DFT results

crystal  symmetry  system  method  result
Co2HfSi2  I4/mmm, #139  Ge-for-Co substitution, 1 of 10 replaced  HSE06 hybrid DFT  substitutional energy 2.63 eV
Pd6CoAl2  Fmmm, #69  -  DFT (PBEsol)  electronic DOS in a window of about ±0.4 eV centered on the Fermi energy 0.761 states/eV per atom; spin polarization near the Fermi level -53.23 %; highest spin magnetic moment among all atomic sites 1.736 μB
MgSc5Se6  C2/m, #12  -  r2SCAN meta-GGA  electronic DOS in a window of about ±0.4 eV centered on the Fermi energy 0.547 states/eV per atom
PtNiZn3  C2/c  (110) surface, 8.2 Å film  HSE12  calculated E_gap 0.00 eV